Simulation summary

| formula | space group | system | method | remark | result | measured |
|---|---|---|---|---|---|---|
| In1 Li2 Sn1 | Fm-3m | external pressure of 2 GPa | PBEsol | doubtful | DOS within ~0.2 eV of EF 0.271 states/eV per atom; mean carrier speed at the Fermi energy 11.52 10⁵ m/s | - |
| TaNb2N3 | Cm | - | LDA | - | DOS within ~0.2 eV of EF 0.089 states/eV per atom | - |
| ordered Ta0.5Nb0.5N | Pmma | +1% strain along the [010] axis, no transverse cell relaxation | PW91 | - | DOS within ~0.2 eV of EF 0.185 states/eV per atom | - |
| B2 Co3 Lu1 | P6/mmm | - | LDA | - | DOS within ~0.2 eV of EF 0.570 states/eV per atom | - |
| CdCuO2 | P3m1 | - | r²SCAN | - | DOS within ~0.2 eV of EF 0.833 states/eV per atom; mean carrier speed at the Fermi energy 1.709 10⁵ m/s | - |
| Cu1 Ni1 Ru1 | Fmm2 | external pressure of 5 GPa | LDA | - | DOS within ~0.2 eV of EF 1.378 states/eV per atom; mean carrier speed at the Fermi energy 2.689 10⁵ m/s | - |
| Co1 Fe1 La2 Si2 | P-4m2 | ε_biax = -0.5% in the (100) plane | r²SCAN | - | DOS within ~0.2 eV of EF 0.493 states/eV per atom | - |
| CoPt2NiSi4 | Pm | - | PBE | - | DOS within ~0.2 eV of EF 0.306 states/eV per atom | - |
| Nb1 O6 Pb1 Sr2 | Fm-3m | - | PBEsol | - | DOS within ~0.2 eV of EF 0.184 states/eV per atom | - |
| GaAlNSb | P3m1 | - | PBEsol | - | DOS within ~0.2 eV of EF 0.375 states/eV per atom | - |
| WReS4 | Cm | +1.5% biaxial strain in the (100) plane | PBE+D3(BJ) | - | DOS within ~0.2 eV of EF 0.477 states/eV per atom; E_strain 4.625 meV atom⁻¹; ⟨σ∥⟩ (tension positive) 2.744 GPa | - |
| NiAs-type CrSb | P63/mmc | +1% uniaxial strain along [11-20] | PBE | - | DOS within ~0.2 eV of EF 0.552 states/eV per atom; mean carrier speed at the Fermi energy 4.666 10⁵ m/s; spin polarisation in the vicinity of the Fermi level 34.04 %; highest spin magnetic moment among all atomic sites 2.861 Bohr magnetons; E_strain 0.591 meV atom⁻¹; tension-positive uniaxial stress 0.907 GPa | unstrained CrSb (P63/mmc): ordered moment 2.7 μB (for Cr, 298 K, neutron diffraction) |